Computed values

MACE-MPA-0+D3(BJ) (machine-learned potential) gives tetragonal AlInN4Sc2 (No. 123) a frequency of the lowest Γ-point optical mode (negative values denote imaginary frequencies) of -116.0 cm⁻¹.

MACE-MPA-0 (machine-learned potential) gives V3PdCu (I4mm) a frequency of the lowest Γ-point optical mode (negative values denote imaginary frequencies) of 119.8 cm⁻¹.

EAM (force field) gives rhombohedral Co2Ni2Pd3 (No. 160) a frequency of the lowest Γ-point optical mode (negative values denote imaginary frequencies) of 47.76 cm⁻¹.

PBEsol gives orthorhombic HgSeTeZn (No. 31) a frequency of the lowest Γ-point optical mode (negative values denote imaginary frequencies) of 19.57 cm⁻¹.

PBEsol gives tetragonal CoFe2Pt (No. 119) a frequency of the lowest Γ-point optical mode (negative values denote imaginary frequencies) of 157.2 cm⁻¹.

MACE-MPA-0 (machine-learned potential) predicts that rhombohedral Co3Ni2 (No. 166) has a frequency of the lowest Γ-point optical mode (negative values denote imaginary frequencies) of 86.96 cm⁻¹.

PBEsol gives monoclinic C4MoTi3 (No. 12) a frequency of the lowest Γ-point optical mode (negative values denote imaginary frequencies) of 191.6 cm⁻¹.

PBEsol gives tetragonal BrCl5Rb2Ru (No. 107) a frequency of the lowest Γ-point optical mode (negative values denote imaginary frequencies) of 39.80 cm⁻¹.

PBEsol gives rhombohedral Ga2In2STe3 (No. 160) a frequency of the lowest Γ-point optical mode (negative values denote imaginary frequencies) of 44.69 cm⁻¹.

PBEsol gives orthorhombic AsCu2SSe2 (No. 36) a frequency of the lowest Γ-point optical mode (negative values denote imaginary frequencies) of 53.69 cm⁻¹.

SevenNet-0 (machine-learned potential) gives tetragonal F6MoSr (No. 87) a frequency of the lowest Γ-point optical mode (negative values denote imaginary frequencies) of 17.50 cm⁻¹.

PBEsol predicts that PtGaSi (P4/nmm) has a frequency of the lowest Γ-point optical mode (negative values denote imaginary frequencies) of 93.09 cm⁻¹.